DFT results

amorphous ternary oxide containing indium and zinc in a mole ratio of 2 to 1, O atom (neighbours Zn at 2.04 Å (which has 4 O), In at 2.14 Å (6 O), In at 2.17 Å (6 O), In at 2.21 Å (6 O)), pristine structure from quench run 8, 1 eV line broadening, absolute energy scale set by the measured peak of ZnO by LAK with a full core hole on r2SCAN geometries (remark: not checked against measurements; a learned potential made the glass) -> X-ray absorption cross-section σ at O K-edge peak 1 of 3 0.96 Mb, maximum cross-section σ_max of O K-edge absorption peak 2 of 3 0.71 Mb, σ_abs at the 3rd of 3 O K-edge peaks 0.84 Mb
amorphous In-Ga-Zn oxide (In:Ga:Zn = 1:4:1), O atom (neighbours Ga at 1.81 Å (which has 5 O), Ga at 1.89 Å (5 O), Ga at 1.95 Å (5 O)), defect-free, quenched sample 8, 1 eV broadening, energy scale calibrated to ZnO's measured peak by r2SCAN with half a core hole (remark: not checked against measurements; a learned potential made the glass) -> X-ray absorption cross-section σ at O K-edge peak 1 of 4 0.78 Mb, maximum cross-section σ_max of O K-edge absorption peak 2 of 4 1.00 Mb, σ_abs at the 3rd of 4 O K-edge peaks 1.04 Mb, peak absorption cross section σ_peak at the oxygen K edge (4th peak out of 4) 0.55 Mb
amorphous In-Ga oxide (In:Ga = 1:2), O atom (neighbours Ga at 1.82 Å (which has 4 O), In at 2.17 Å (5 O), Ga at 2.17 Å (5 O), In at 2.29 Å (6 O)), defect-free, quenched sample 6, 1 eV broadening, energy scale calibrated to ZnO's measured peak by r2SCAN with half a core hole (remark: not checked against measurements; a learned potential made the glass) -> X-ray absorption cross-section σ at O K-edge peak 1 of 2 1.07 Mb, maximum cross-section σ_max of O K-edge absorption peak 2 of 2 1.06 Mb
amorphous InGaZnO4 of low density (5.24 g/cm³), O atom (neighbours Ga at 1.90 Å (which has 4 O), Ga at 1.95 Å (4 O), Zn at 2.11 Å (4 O), In at 2.27 Å (6 O)), defect-free, quenched sample 6, 1 eV broadening, energy scale calibrated to ZnO's measured peak by LAK with a full core hole on r2SCAN geometries (remark: not checked against measurements; a learned potential made the glass) -> X-ray absorption cross section at the single peak of the oxygen K edge 1.38 Mb